First-principles data

the Boltzmann equation for a metal (on r2SCAN's electron-phonon coupling, with PBEsol's spin-orbit correction) gives CaPtAl (Pnma, orthorhombic) a r2SCAN electron mean free path at 300 K, including any spin-orbit correction of 6.5 nm, a resistivity due to phonon scattering at 300 K, calculated with the r2SCAN functional and any correction for spin-orbit interaction of 32.30 micro-ohm cm, a r2SCAN resistivity of a square wire of width 8 nm at 300 K, including any spin-orbit correction of 26.2 micro-ohm cm, an electron momentum relaxation time at 300 K (Drude model) of 12.2 fs, a resistivity along the most resistive direction divided by that along the least resistive (r²SCAN, any spin-orbit correction included) of 3.95 and a minimum over directions of the phonon-limited resistivity ρ at 300 K (r2SCAN, with SOC correction if any) of 18.00 micro-ohm cm.
the Boltzmann equation for a metal (on r2SCAN's electron-phonon coupling, with PBEsol's spin-orbit correction) predicts that Mg3TaIr4 (P4/mmm) has a r2SCAN electron mean free path at 300 K, including any spin-orbit correction of 39.4 nm, an electron-phonon resistivity ρ_e-ph at T = 300 K of 5.04 micro-ohm cm, a r2SCAN resistivity of a square wire of width 8 nm at 300 K, including any spin-orbit correction of 8.1 micro-ohm cm, an electron Drude lifetime τ_D at T = 300 K from r2SCAN, with spin–orbit correction if any of 44.2 fs, a resistivity along the most resistive direction divided by that along the least resistive (r²SCAN, any spin-orbit correction included) of 1.56 and a minimum over directions of the phonon-limited resistivity ρ at 300 K (r2SCAN, with SOC correction if any) of 3.84 micro-ohm cm.
phonons alone in r2SCAN, at 300 K predicts that L21 ScPd2Al has a r2SCAN electron mean free path at 300 K, including any spin-orbit correction of 5.5 nm and an electron-phonon resistivity ρ_e-ph at T = 300 K of 19.49 micro-ohm cm.
phonons alone in r2SCAN, at 300 K predicts that Zr3CuC (Cmcm, orthorhombic) has a r2SCAN electron mean free path at 300 K, including any spin-orbit correction of 5.1 nm and a resistivity due to phonon scattering at 300 K, calculated with the r2SCAN functional and any correction for spin-orbit interaction of 43.23 micro-ohm cm.
the Boltzmann equation for a metal (on r2SCAN's electron-phonon coupling, with PBEsol's spin-orbit correction) gives W2AlB2 (P4/mbm, tetragonal) a r2SCAN electron mean free path at 300 K, including any spin-orbit correction of 8.6 nm, a resistivity due to phonon scattering at 300 K, calculated with the r2SCAN functional and any correction for spin-orbit interaction of 16.41 micro-ohm cm, a r2SCAN resistivity of a square wire of width 8 nm at 300 K, including any spin-orbit correction of 19.0 micro-ohm cm, an electron Drude lifetime τ_D at T = 300 K from r2SCAN, with spin–orbit correction if any of 14.8 fs, an electrical resistivity anisotropy ratio (max/min) of 2.49 and a phonon-limited electrical resistivity at 300 K in the lowest-resistivity direction of 9.86 micro-ohm cm.
the Boltzmann equation for a metal (on r2SCAN's electron-phonon coupling, with PBEsol's spin-orbit correction) gives CdI2-type RhTe2 a r2SCAN electron mean free path at 300 K, including any spin-orbit correction of 4.6 nm, a resistivity due to phonon scattering at 300 K, calculated with the r2SCAN functional and any correction for spin-orbit interaction of 37.32 micro-ohm cm, a r2SCAN resistivity of a square wire of width 8 nm at 300 K, including any spin-orbit correction of 47.6 micro-ohm cm, an electron Drude lifetime τ_D at T = 300 K from r2SCAN, with spin–orbit correction if any of 6.1 fs, an electrical resistivity anisotropy ratio (max/min) of 1.98 and a phonon-limited electrical resistivity at 300 K in the lowest-resistivity direction of 31.16 micro-ohm cm.
phonons alone in r2SCAN, at 300 K predicts that Ba4O3 (R-3m, rhombohedral) has a r2SCAN electron mean free path at 300 K, including any spin-orbit correction of 4.3 nm and a resistivity due to phonon scattering at 300 K, calculated with the r2SCAN functional and any correction for spin-orbit interaction of 82.96 micro-ohm cm.
phonons alone in r2SCAN, at 300 K predicts that ScZrN2 (P4/mmm, tetragonal) has a r2SCAN electron mean free path at 300 K, including any spin-orbit correction of 10.7 nm and an electron-phonon resistivity ρ_e-ph at T = 300 K of 10.69 micro-ohm cm.
the Boltzmann equation for a metal (on r2SCAN's electron-phonon coupling, with PBEsol's spin-orbit correction) gives Pd6BeSb2 (P-62m) a r2SCAN electron mean free path at 300 K, including any spin-orbit correction of 10.4 nm, a resistivity due to phonon scattering at 300 K, calculated with the r2SCAN functional and any correction for spin-orbit interaction of 19.53 micro-ohm cm, a r2SCAN resistivity of a square wire of width 8 nm at 300 K, including any spin-orbit correction of 43.6 micro-ohm cm, an electron momentum relaxation time at 300 K (Drude model) of 14.6 fs, a resistivity along the most resistive direction divided by that along the least resistive (r²SCAN, any spin-orbit correction included) of 1.04 and a minimum over directions of the phonon-limited resistivity ρ at 300 K (r2SCAN, with SOC correction if any) of 19.27 micro-ohm cm.
phonons alone in r2SCAN, at 300 K predicts that Sc2TiN3 (P-3m1) has a r2SCAN electron mean free path at 300 K, including any spin-orbit correction of 7.3 nm and a resistivity due to phonon scattering at 300 K, calculated with the r2SCAN functional and any correction for spin-orbit interaction of 22.57 micro-ohm cm.
the Boltzmann equation for a metal (on r2SCAN's electron-phonon coupling, with PBEsol's spin-orbit correction) gives Ti3CBi (Cmcm, orthorhombic) a r2SCAN electron mean free path at 300 K, including any spin-orbit correction of 3.6 nm, a resistivity due to phonon scattering at 300 K, calculated with the r2SCAN functional and any correction for spin-orbit interaction of 55.30 micro-ohm cm, a r2SCAN resistivity of a square wire of width 8 nm at 300 K, including any spin-orbit correction of 38.0 micro-ohm cm, an electron momentum relaxation time at 300 K (Drude model) of 10.61 fs, a resistivity along the most resistive direction divided by that along the least resistive (r²SCAN, any spin-orbit correction included) of 5.19 and a minimum over directions of the phonon-limited resistivity ρ at 300 K (r2SCAN, with SOC correction if any) of 31.17 micro-ohm cm.
phonons alone in r2SCAN, at 300 K predicts that MoAs (P-6m2, hexagonal) has a r2SCAN electron mean free path at 300 K, including any spin-orbit correction of 9.3 nm and a resistivity due to phonon scattering at 300 K, calculated with the r2SCAN functional and any correction for spin-orbit interaction of 14.51 micro-ohm cm.
phonons alone in r2SCAN, at 300 K gives LaNi2Si2 (I4/mmm, tetragonal) a r2SCAN electron mean free path at 300 K, including any spin-orbit correction of 5.3 nm and an electron-phonon resistivity ρ_e-ph at T = 300 K of 26.47 micro-ohm cm.
phonons alone in r2SCAN, at 300 K gives Zr4Zn2O (C2/m, monoclinic) a r2SCAN electron mean free path at 300 K, including any spin-orbit correction of 1.8 nm and an electron-phonon resistivity ρ_e-ph at T = 300 K of 84.48 micro-ohm cm.
the Boltzmann equation for a metal (on r2SCAN's electron-phonon coupling, with PBEsol's spin-orbit correction) predicts that Zr10Ga3Bi3 (P-62m, hexagonal) has a r2SCAN electron mean free path at 300 K, including any spin-orbit correction of 3.8 nm, a resistivity due to phonon scattering at 300 K, calculated with the r2SCAN functional and any correction for spin-orbit interaction of 80.23 micro-ohm cm, a r2SCAN resistivity of a square wire of width 8 nm at 300 K, including any spin-orbit correction of 65.3 micro-ohm cm, an electron momentum relaxation time at 300 K (Drude model) of 10.6 fs, a resistivity along the most resistive direction divided by that along the least resistive (r²SCAN, any spin-orbit correction included) of 2.06 and a minimum over directions of the phonon-limited resistivity ρ at 300 K (r2SCAN, with SOC correction if any) of 52.73 micro-ohm cm.
phonons alone in r2SCAN, at 300 K predicts that Ti4N5 (I4/m) has a r2SCAN electron mean free path at 300 K, including any spin-orbit correction of 2.9 nm and an electron-phonon resistivity ρ_e-ph at T = 300 K of 76.22 micro-ohm cm.
phonons alone in r2SCAN, at 300 K gives Co2Al2Ge (P-3m1, trigonal) a r2SCAN electron mean free path at 300 K, including any spin-orbit correction of 10.0 nm and a resistivity due to phonon scattering at 300 K, calculated with the r2SCAN functional and any correction for spin-orbit interaction of 11.41 micro-ohm cm.
the Boltzmann equation for a metal (on r2SCAN's electron-phonon coupling, with PBEsol's spin-orbit correction) gives Hf3CdN (Cmcm, orthorhombic) a r2SCAN electron mean free path at 300 K, including any spin-orbit correction of 3.9 nm, a resistivity due to phonon scattering at 300 K, calculated with the r2SCAN functional and any correction for spin-orbit interaction of 45.06 micro-ohm cm, a r2SCAN resistivity of a square wire of width 8 nm at 300 K, including any spin-orbit correction of 30.4 micro-ohm cm, an electron Drude lifetime τ_D at T = 300 K from r2SCAN, with spin–orbit correction if any of 9.0 fs, an electrical resistivity anisotropy ratio (max/min) of 5.78 and a phonon-limited electrical resistivity at 300 K in the lowest-resistivity direction of 24.20 micro-ohm cm.
the Boltzmann equation for a metal (on r2SCAN's electron-phonon coupling, with PBEsol's spin-orbit correction) gives TaIr8 (I4/mmm, tetragonal) a r2SCAN electron mean free path at 300 K, including any spin-orbit correction of 4.9 nm, a resistivity due to phonon scattering at 300 K, calculated with the r2SCAN functional and any correction for spin-orbit interaction of 23.37 micro-ohm cm, a r2SCAN resistivity of a square wire of width 8 nm at 300 K, including any spin-orbit correction of 27.7 micro-ohm cm, an electron Drude lifetime τ_D at T = 300 K from r2SCAN, with spin–orbit correction if any of 8.5 fs, an electrical resistivity anisotropy ratio (max/min) of 1.56 and a phonon-limited electrical resistivity at 300 K in the lowest-resistivity direction of 17.78 micro-ohm cm.
the Boltzmann equation for a metal (on r2SCAN's electron-phonon coupling, with PBEsol's spin-orbit correction) predicts that Ti5Re4Al (P4/mmm, tetragonal) has a r2SCAN electron mean free path at 300 K, including any spin-orbit correction of 7.6 nm, an electron-phonon resistivity ρ_e-ph at T = 300 K of 18.60 micro-ohm cm, a r2SCAN resistivity of a square wire of width 8 nm at 300 K, including any spin-orbit correction of 25.1 micro-ohm cm, an electron Drude lifetime τ_D at T = 300 K from r2SCAN, with spin–orbit correction if any of 13.9 fs, a resistivity along the most resistive direction divided by that along the least resistive (r²SCAN, any spin-orbit correction included) of 4.82 and a minimum over directions of the phonon-limited resistivity ρ at 300 K (r2SCAN, with SOC correction if any) of 13.68 micro-ohm cm.
phonons alone in r2SCAN, at 300 K gives La5AsS4 (I4/mmm, tetragonal) a r2SCAN electron mean free path at 300 K, including any spin-orbit correction of 7.5 nm and an electron-phonon resistivity ρ_e-ph at T = 300 K of 22.27 micro-ohm cm.
the Boltzmann equation for a metal (on r2SCAN's electron-phonon coupling, with PBEsol's spin-orbit correction) predicts that hexagonal HfB2 has a r2SCAN electron mean free path at 300 K, including any spin-orbit correction of 43.8 nm, a resistivity due to phonon scattering at 300 K, calculated with the r2SCAN functional and any correction for spin-orbit interaction of 5.58 micro-ohm cm, a r2SCAN resistivity of a square wire of width 8 nm at 300 K, including any spin-orbit correction of 28.9 micro-ohm cm, an electron Drude lifetime τ_D at T = 300 K from r2SCAN, with spin–orbit correction if any of 41.0 fs, a resistivity along the most resistive direction divided by that along the least resistive (r²SCAN, any spin-orbit correction included) of 1.19 and a minimum over directions of the phonon-limited resistivity ρ at 300 K (r2SCAN, with SOC correction if any) of 5.28 micro-ohm cm.
phonons alone in r2SCAN, at 300 K predicts that SrNi2P4 (Fddd, orthorhombic) has a r2SCAN electron mean free path at 300 K, including any spin-orbit correction of 6.6 nm and an electron-phonon resistivity ρ_e-ph at T = 300 K of 42.04 micro-ohm cm.
phonons alone in r2SCAN, at 300 K gives Y4Cu2Cd3 (P2/m, monoclinic) a r2SCAN electron mean free path at 300 K, including any spin-orbit correction of 3.6 nm and a resistivity due to phonon scattering at 300 K, calculated with the r2SCAN functional and any correction for spin-orbit interaction of 53.48 micro-ohm cm.
the Boltzmann equation for a metal (on r2SCAN's electron-phonon coupling, with PBEsol's spin-orbit correction) gives Sr2PtAs2 (C2/m, monoclinic) a r2SCAN electron mean free path at 300 K, including any spin-orbit correction of 3.7 nm, a resistivity due to phonon scattering at 300 K, calculated with the r2SCAN functional and any correction for spin-orbit interaction of 104.40 micro-ohm cm, a r2SCAN resistivity of a square wire of width 8 nm at 300 K, including any spin-orbit correction of 47.8 micro-ohm cm, an electron Drude lifetime τ_D at T = 300 K from r2SCAN, with spin–orbit correction if any of 8.4 fs, an electrical resistivity anisotropy ratio (max/min) of 31.06 and a phonon-limited electrical resistivity at 300 K in the lowest-resistivity direction of 41.53 micro-ohm cm.
phonons alone in r2SCAN, at 300 K gives Ti6C3O2 (C2/m, monoclinic) a r2SCAN electron mean free path at 300 K, including any spin-orbit correction of 8.1 nm and an electron-phonon resistivity ρ_e-ph at T = 300 K of 29.14 micro-ohm cm.
phonons alone in r2SCAN, at 300 K gives YZr2N3 (Immm) a r2SCAN electron mean free path at 300 K, including any spin-orbit correction of 6.0 nm and a resistivity due to phonon scattering at 300 K, calculated with the r2SCAN functional and any correction for spin-orbit interaction of 17.59 micro-ohm cm.
the Boltzmann equation for a metal (on r2SCAN's electron-phonon coupling, with PBEsol's spin-orbit correction) gives LuB2C2 (P4/mbm) a r2SCAN electron mean free path at 300 K, including any spin-orbit correction of 8.8 nm, an electron-phonon resistivity ρ_e-ph at T = 300 K of 19.55 micro-ohm cm, a r2SCAN resistivity of a square wire of width 8 nm at 300 K, including any spin-orbit correction of 40.7 micro-ohm cm, an electron Drude lifetime τ_D at T = 300 K from r2SCAN, with spin–orbit correction if any of 9.0 fs, a resistivity along the most resistive direction divided by that along the least resistive (r²SCAN, any spin-orbit correction included) of 1.08 and a minimum over directions of the phonon-limited resistivity ρ at 300 K (r2SCAN, with SOC correction if any) of 19.09 micro-ohm cm.
phonons alone in r2SCAN, at 300 K gives Dy3Ni7Be2 (R-3m, rhombohedral) a r2SCAN electron mean free path at 300 K, including any spin-orbit correction of 8.6 nm and a resistivity due to phonon scattering at 300 K, calculated with the r2SCAN functional and any correction for spin-orbit interaction of 24.38 micro-ohm cm.
phonons alone in r2SCAN, at 300 K predicts that Zr2CO (C2/c, monoclinic) has a r2SCAN electron mean free path at 300 K, including any spin-orbit correction of 6.0 nm and an electron-phonon resistivity ρ_e-ph at T = 300 K of 24.34 micro-ohm cm.
phonons alone in r2SCAN, at 300 K gives Ru2B3 (P63/mmc, hexagonal) a r2SCAN electron mean free path at 300 K, including any spin-orbit correction of 30.7 nm and a resistivity due to phonon scattering at 300 K, calculated with the r2SCAN functional and any correction for spin-orbit interaction of 5.18 micro-ohm cm.
phonons alone in r2SCAN, at 300 K predicts that Pd5P2 (C2/c) has a r2SCAN electron mean free path at 300 K, including any spin-orbit correction of 3.9 nm and an electron-phonon resistivity ρ_e-ph at T = 300 K of 76.15 micro-ohm cm.